Computed values

| Formula | Symmetry | System | Theory | Remark | Result |
|---|---|---|---|---|---|
| the reaction HCN* → CH* + N* on Si-terminated NbSi2(10-12) precovered with 3.9 Cl per nm² | - | 1.53 nm² cell | optB88-vdW//rev-vdW-DF2 | the same calculation in rev-vdW-DF2 missed its lab check on clean surfaces' barriers; the barrier may be far too high, as the path may not begin at the reactant's lowest pose | activation barrier relative to the adsorbed reactant 1.18 eV; reverse activation barrier from the separately adsorbed products 2.24 eV; change in apparent activation energy relative to the clean surface, both measured from the gas phase 0.25 eV |
| amorphous In-Ga oxide (In:Ga = 1:5) | - | O atom (bonded to 3 Ga; 3.75 Å from the defect) at an O vacancy (charge +2; the missing O was bonded to 3 Ga; nearest metals Ga at 2.1 Å, Ga at 2.3 Å, Ga at 2.7 Å, Ga at 2.7 Å and Ga at 3.8 Å) | r²SCAN | such values missed their lab check; a learned potential made the glass | ¹⁷O quadrupolar coupling constant C_Q 3.92 MHz; electric field gradient asymmetry parameter 0.84 |
| a-InGaZnO (In:Ga:Zn = 2:1:2) | - | O atom (bonded to 2 Ga and 2 Zn; to 1 In, 1 Ga and 2 Zn without the defect; 2.49 Å from the defect) at an O vacancy (charge 0; the missing O was bonded to 2 Ga and 1 Zn; nearest metals Ga at 1.3 Å, Zn at 1.9 Å, Ga at 2.7 Å, Zn at 2.8 Å and In at 3.4 Å) | LAK on r2SCAN geometries | such values missed their lab check; a learned potential made the glass; includes a lasting rearrangement of the glass | ¹⁷O quadrupolar coupling constant C_Q 3.50 MHz |
| bare anatase TiO2(101) | - | ordered monolayer of the thiol C11H25NS (R-SH → RS* + H*, R = 11-aminoundecyl, H* on a surface anion), 2.58 molecules per nm², 1 per cell | r2SCAN+rVV10 on rev-vdW-DF2 geometries | not checked against measurements; protons moved, so the layer isn't quite the equation's product | reaction energy per molecule relative to the uncoated surface and gas-phase molecules (negative = favorable) -1.83 eV |
| second intermediate in the cleavage of the Si–Ge bond of the SiGe cluster model Si(GeH3)(OH)2-GeH3 by HF2⁻ in aqueous solution | - | 1 further explicit water, etchant at 1 mol/L, associative path; at this point: with the bond broken and a new group on the center | B3LYP-D4/C-PCM | - | distance between the central Si and the leaving Ge 4.194 Å; Si-F bond length (entering group) 1.632 Å; angle between the newly formed bond and the leaving-group bond 99 degrees |
| the reaction Si3H8* + Cl* → SiH3SiH2SiH2* + HCl* on Si-terminated TaSi2(10-12) precovered with 7.9 Cl per nm² | - | 1.53 nm² cell | RPBE//rev-vdW-DF2 | the layer has a lower arrangement that the search missed; the barrier may be too high, as the path starts above the reactants' lowest state; the surface itself rearranges; the layer rearranges into a higher form than its reference, and a lower one may exist; may include a further rebuilding of the surface; the clean surface was searched harder than the layer; it binds differently on the clean surface; the clean surface's value is doubtful | change in apparent activation energy relative to the clean surface, both measured from the gas phase 3.36 eV |
| wurtzite ZnO | P63mc | C on O's site, net spin 2 μB at charge 0 and 1 μB at charge -1 | DD-r2SCAN + one-dimensional multiphonon theory with HSE06 coupling | such values missed their lab check badly, and real capture can be far faster | electron trapping cross-section at 300 K, direct multiphonon mechanism, trap charge 0 before capture 5.2e-17 cm² |
| second transition state in the aqueous oxidation of the Si-H bond of SiH2(OH)-H by peracetic acid | - | 3 further explicit waters, etchant at 1 mol/L, multistep oxidation; at this point: 2 H transfers | B3LYP-D4/C-PCM | - | distance between the central Si and the leaving H 1.492 Å; magnitude of the imaginary vibrational frequency 294 cm⁻¹ |
| outward diffusion of H at the Co/Si-terminated CoSi2(110) surface | - | 1.2 H atoms/nm², from its most stable site 2.15 to 4.3 Å deep to that up to 2.15 Å deep | r2SCAN+rVV10 on rescaled rev-vdW-DF2 geometries | not checked against measurements; not the effective barrier, as the route passes a lower minimum that would trap the atom | E_TS − E_IS without zero-point energy 0.21 eV |
| clean NiSi(010) (Pnma setting, b the shortest axis) | - | C atom (in C6H7; bonded to H and 2 C, and to Si of the surface) of reacted Pt(MeCp)Me3 (split into C2H6Pt (on Ni and Si), C6H7 (on Ni and Si) and CH3 (on Si)), surface coverage 0.89 nm⁻² | r2SCAN+rVV10 | the thin slab distorts; the surface is metastable, as it has a lower form; other products may be lower | r(C-H) 1.09 Å; shortest C–C bond length 1.49 Å; max. C-C bond distance 1.50 Å; C(adsorbate)-Si(surface) bond distance 1.92 Å; height h above the top non-H atom of the adsorbate-free slab 1.9 Å |
| near-interface V_Ga at Al2SiO5/GaN(0001) | - | interface 2: N-polar GaN(000-1) against Al2SiO5, site 4.1 Å into GaN with 4 N neighbours | HSE | one site in one model; a metastable level; the defect moves or rebonds away from this site; not converged with the cell's size; this method missed its lab check | defect transition level (+3/+1) above E_V of GaN 1.20 eV; defect transition level (+2/+1) above E_V of GaN 1.35 eV; E_C − E_t (+2/+1, GaN) 1.86 eV; E_t − E_v (+2/+1), a-Al2SiO5 2.30 eV; thermodynamic transition level (+2/+1), energy below the conduction band minimum of amorphous Al2SiO5 3.41 eV |
| non-crystalline In-Zn oxide of metal composition In:Zn = 5:1 | - | Zn atom (neighbours O at 2.03, 2.09, 2.10 and 2.15 Å; H at 1.76 Å; nearest metal Zn at 2.79 Å; 1.76 Å from the defect) at interstitial H (charge -1; as H on metal; nearest metals Zn at 1.8 Å, In at 2.0 Å, In at 3.3 Å, In at 3.3 Å and In at 3.4 Å) | HSE06 on r2SCAN geometries | such values missed their lab check; a learned potential made the glass; usually not the lowest form at this charge | ⁶⁷Zn C_Q 12.4 MHz; electric field gradient asymmetry parameter 0.10 |
| a-InGaZnO (In:Ga:Zn = 1:3:2) | - | O atom (bonded to 1 In, 1 Ga and 2 Zn; 2.78 Å from the defect) at interstitial H (charge -1; as H on metal; nearest metals Ga at 1.6 Å, Zn at 2.3 Å, Zn at 2.4 Å, Ga at 2.7 Å and Zn at 3.1 Å) | r²SCAN | not checked against measurements; a learned potential made the glass; usually not the lowest form at this charge; without the cell's charged background, about 0.2 eV higher per unit of positive charge; with the core hole its sign may differ | initial-state O 1s core-level binding energy shift relative to the O average in the defect-free film 0.38 eV; initial-state oxygen 1s core-electron binding energy minus that of the same atom without the defect -0.19 eV |
| a-SiC:H with 42 at.% H (modeled as Si40C44H60) | - | reaction Si-CH3 + HBr → Si-Br + CH4 of one molecule with one Si-CH3 bond, one representative 1.89 Å Si–C bond, attacked Si bonded to 4 C, leaving C bonded to 3 H and 1 Si at 111°, 111° and 112° to the bond, molecule beside it, before reaction | r2SCAN+rVV10 | the glass is a bond-switching model | separation between the Si under attack and the departing C 1.88 Å; d(Si–Br) between the attacked atom and the Br from the molecule 3.98 Å; distance d(Br–H) between the molecule's Br and the H being transferred 1.51 Å; interatomic distance between the departing C and the migrating H 3.92 Å |
| C_i near the a-HfO2/a-InGaZn4O7 interface | - | 1.7 Å inward from interface 2 in amorphous InGaZn4O7, bonded to 3 O at q = +4 and to 2 O + 1 Zn at q = +2 | r²SCAN | one site in one model; one charge is only metastable; not converged with the cell's size; the same calculation in HSE06 missed its lab check | E_t − E_v (+4/+2), a-InGaZn4O7 2.49 eV |
| initially clean Si(111)-(2×2) adatom–rest-atom surface after adsorption of 1.3 I atoms per nm² | - | lateral cell area of 1.53 nm² | r2SCAN+rVV10 | a rebuilt layer, which a real surface needn't reach; this method missed its lab check on level shifts | highest occupied state of the slab's upper half relative to the vacuum level -4.82 eV; lowest empty level of the top half of the slab, measured from vacuum -4.54 eV |
| bare Ru(0001) | - | loss peak (mostly the wag of CH2 bonded to C and three Ru) in the infrared difference spectrum (after less before, reacting groups only, field normal to the surface, 20 cm-1 line width) of the step Et* → CH2=CH2* + H* (earlier: Et is adsorbed alone), 1.0 nm² cell | r2SCAN+rVV10 | such values missed their lab check in r2SCAN+rVV10; the product may have lower forms | band position (harmonic approximation) 1374 cm⁻¹ |
| the reaction Cu(hfac)(cod)* + O* → Cu(hfac)* + cyclo[CH(O)CH2CH2CHCHCH2CH2CH]* on Cu(111) | - | cod: 1,5-cyclooctadiene, hfac: hexafluoroacetylacetonate | harmonic transition-state theory on RPBE//rev-vdW-DF2 | the saddle is only one stage's, and another may be higher; the barrier may be far too high, as the path may not begin at the reactant's lowest pose; DFT didn't follow the whole path | lg(k_f/s⁻¹) at 200 °C, site-normalised, unit coverages -14.0; lg(k_f/s⁻¹) at 300 °C, site-normalised, unit coverages -9.5; lg(k_f/s⁻¹) at 400 °C, site-normalised, unit coverages -6.4; log10 of the reverse rate constant in s⁻¹ at 300 °C, per site at unit coverages -10.1 |
| aqueous [Ru(C3H2O4)3]³⁻ | - | octahedral, doublet, ligand bound by 6 carboxyl O; ligand, in any protonation state: malonate | B3LYP-D4/C-PCM with no outer waters | - | highest vibrational wavenumber in the harmonic approximation 3166 cm⁻¹ |
| aqueous-phase [CrO2(C3H3O4)(OH)] | - | tetrahedral, singlet, ligand bound by 1 carboxyl O, protonated at carboxyl O; ligand, in any protonation state: malonate | B3LYP-D4/C-PCM with no outer waters | - | distance from the Cr center to the coordinated carboxyl oxygen 1.793 Å; bond distance between chromium and the oxo oxygen 1.559 Å; Cr–OH bond length 1.729 Å |
| perovskite (SrZrO3)_8 cell with 1 Sr missing and W occupying 1 of the Zr positions | - | most favorable arrangement found, cell and ions relaxed, space group P1, referred to pseudo-cubic axes a ≤ b ≤ c | r2SCAN+rVV10 | not checked against measurements | cell parameter a 4.067 Å; b lattice parameter 4.071 Å; c lattice parameter 4.091 Å; volume per formula unit 67.72 Å3; avg. ∠M–X–M (X = anion linking MX₆ octahedra) 158.8 degrees; maximum deviation of the cell angles from 90° 0.3 degrees |
| a-InGaZnO (In:Ga:Zn = 1:1:2) | - | O atom (bonded to 3 In and 1 Zn; 3.12 Å from the defect) at an O vacancy holding two H (charge +2; as one H on metal and a hydroxyl; the missing O was bonded to 1 Ga and 2 Zn; nearest metals Ga at 1.9 Å, Zn at 2.0 Å, Zn at 2.5 Å, Ga at 3.3 Å and Zn at 3.4 Å) | r²SCAN | such values missed their lab check; a learned potential made the glass | ¹⁷O quadrupolar coupling constant C_Q 2.91 MHz; electric field gradient asymmetry parameter 0.41 |
| InP (indium phosphide) | - | Va_In–O_P center, charge -2, C3v symmetry, local vibrational mode: the highest of 2, 2-fold degenerate | r²SCAN | the cell may be too small | harmonic wavenumber ν̃ 413 cm⁻¹; harmonic vibrational frequency (64-site supercell, single k-point) 419 cm⁻¹; harmonic vibrational frequency with ¹⁸O substituted for ¹⁶O at the defect O atom 391 cm⁻¹ |
| hydroxylated monoclinic ZrO2(-111), with 4.5 bridging OH per nm² | - | B atom (bonded to 3 F, and to O of the surface) of intact adsorbed BF3, coverage 0.75 per nm² | HSE06 ΔSCF on r2SCAN+rVV10 geometries | not checked against measurements; a bond of the surface opens | B 1s core-level shift with respect to B bound to 3 F atoms in gaseous BF3 -3.86 eV |